First-principles data

* bixbyite In2O3 [Ia-3], Na on In's site, charge -2, on the In site with 6 O at 2.18 Å, atom: In with 6 O at 2.12 to 2.28 Å, 3.3 Å from the defect: r2SCAN ΔSCF (remark: such values missed their lab check, which had only other elements) core-level In 3d binding-energy shift (relative to the same site in the perfect crystal) -0.85 eV, core-level In 3d binding-energy shift (relative to the mean over In's sites in the perfect crystal) -0.84 eV, initial-state part of the In 3d shift (relative to the same site in the perfect crystal) -0.86 eV, final-state (screening) part of the In 3d shift (relative to the same site in the perfect crystal) 0.01 eV
* atomistic model 2 of the all-amorphous SiO2-on-InGaZnO4 stack, In atom (bonded to 6 O at 2.07 to 2.29 Å; 2.6 Å into the amorphous InGaZnO4 from the interface) in a stack: r2SCAN ΔSCF on HSE06 geometries (remark: atoms' shifts narrowly missed their lab check; one small model of the interface) core-level In 3d binding-energy shift (relative to the mean line inside the amorphous InGaZnO4) 0.03 eV
* amorphous 1:1:2 indium-gallium-zinc oxide, In atom (neighbours O at 2.03, 2.05 and 2.05 Å; H at 1.81 Å; nearest metal Zn at 3.10 Å; 1.81 Å from the defect) at an O vacancy holding one H (charge +1; as H on metal; the missing O was bonded to 1 In, 1 Ga and 2 Zn; nearest metals In at 2.0 Å, Zn at 2.3 Å, Zn at 2.4 Å, Ga at 2.7 Å and Zn at 3.5 Å): HSE06 ΔSCF on r2SCAN geometries (remark: not checked against measurements; a learned potential made the glass; includes a lasting rearrangement of the glass; without the cell's charged background, about 0.2 eV higher per unit of positive charge) core-level In 3d binding-energy shift (relative to its element's mean in the defect-free film) 0.65 eV
* a-InGaZnO4 at a low density of 4.75 g/cm³, In atom (with a share of the trapped electrons; neighbours O at 2.07, 2.30 and 2.31 Å; nearest metal In at 2.80 Å; 1.41 Å from the defect) at an O vacancy holding one H (charge -1; as H on metal; the missing O was bonded to 2 In and 1 Zn; nearest metals In at 1.4 Å, In at 2.4 Å, Zn at 2.6 Å, Ga at 3.1 Å and In at 3.7 Å): r2SCAN ΔSCF (remark: not checked against measurements; a learned potential made the glass; metals trap two of the electrons, and in HSE06 such forms are almost never as stable as charge +1; without the cell's charged background, about 0.2 eV higher per unit of positive charge) core-level In 3d binding-energy shift (relative to its element's mean in the defect-free film) -0.46 eV